Computed values

Mn2MoO6 (space group P4_2/mnm, tetragonal) by r2SCAN+U → highest magnetic moment on any atom 3.34 μB, μ_0M_s 0.00 T, energy of the lowest non-ferromagnetic order relative to the ferromagnetic state -8.9 meV per magnetic atom
CrGa4Ge (space group C2/m) by DFT (r2SCAN) → highest magnetic moment on any atom 2.04 μB, μ_0M_s 0.00 T, absolute spin polarisation at the Fermi level 0.00 %, energy of the lowest non-ferromagnetic order relative to the ferromagnetic state -16 meV per magnetic atom
Ti5Ge (space group P-1, triclinic) by DFT (r2SCAN) → highest magnetic moment on any atom 0.82 μB, μ_0M_s 0.02 T, absolute spin polarisation at the Fermi level 3 %
SrCoMoN3 (space group Pna21) by DFT (r2SCAN) → highest magnetic moment on any atom 1.78 μB, μ_0M_s 0.28 T, absolute spin polarisation at the Fermi level 100 %, energy of the lowest non-ferromagnetic order relative to the ferromagnetic state 17 meV per magnetic atom
CaFe8In4V2O24 (space group C2/m, monoclinic) by r2SCAN+U → highest magnetic moment on any atom 3.85 μB, μ_0M_s 0.00 T, energy of the lowest non-ferromagnetic order relative to the ferromagnetic state -193 meV per magnetic atom
YCrMoN4 (space group P2/m, monoclinic) by DFT (r2SCAN) (remark: the magnetic order is undecided) → highest magnetic moment on any atom 1.95 μB, μ_0M_s 0.35 T, absolute spin polarisation at the Fermi level 65 %, energy of the lowest non-ferromagnetic order relative to the ferromagnetic state 1 meV per magnetic atom
Ni2TeS2 (space group P-3) by r2SCAN+rVV10 → highest magnetic moment on any atom 0.45 μB, μ_0M_s 0.02 T, absolute spin polarisation at the Fermi level 31 %
La8Fe4Ti4GeAsP2N12 (space group Pm, monoclinic) by DFT (r2SCAN) → highest magnetic moment on any atom 2.82 μB, μ_0M_s 0.02 T, absolute spin polarisation at the Fermi level 51 %, energy of the lowest non-ferromagnetic order relative to the ferromagnetic state -198 meV per magnetic atom
InOsO4 (space group P21212) by DFT (r2SCAN) → highest magnetic moment on any atom 1.14 μB, μ_0M_s 0.00 T, energy of the lowest non-ferromagnetic order relative to the ferromagnetic state -203 meV per magnetic atom
Ti2Po (space group P4/nmm) by DFT (r2SCAN) → highest magnetic moment on any atom 1.53 μB, μ_0M_s 0.00 T, absolute spin polarisation at the Fermi level 0.00 %, energy of the lowest non-ferromagnetic order relative to the ferromagnetic state -80 meV per magnetic atom
Ru3Se5F2 (space group P2_1/c, monoclinic) by r2SCAN+rVV10 → highest magnetic moment on any atom 1.78 μB, μ_0M_s 0.00 T, absolute spin polarisation at the Fermi level 0.00 %, energy of the lowest non-ferromagnetic order relative to the ferromagnetic state -4 meV per magnetic atom
Ca4C3 (space group P-1, triclinic) by DFT (r2SCAN) (remark: the magnetic order is undecided) → highest magnetic moment on any atom 0.03 μB, μ_0M_s 0.04 T, absolute spin polarisation at the Fermi level 6 %